When Ba-site Cs (Cs_Ba) (site 1 of 2) in KBa2TlI6 in R3 (1/8 substitution) is calculated with MACE-MPA-0 (machine-learned potential), the substitution energy is 1.88 eV.

We ran PET-MAD-S 1.6 (machine-learned potential) on MgAg2SiS4 in Fmm2 and found that its volume is 21.7 Å³/atom.

When the MgRu2Ge2(100) surface in I4/mmm (d_slab = 6.3 Å) is calculated with PBEsol, the density of states within about 0.2 eV of the Fermi level is 0.553 states/eV per atom.

When MoNi5 in Cmmm is calculated with r2SCAN, the density of states within about 0.4 eV of the Fermi level is 1.028 states/eV per atom.